First-principles data

orthorhombic IrRh₂Co₄ (Imm2) was studied in r2SCAN, where its net spin moment equals 1.36 Bohr magnetons per atom.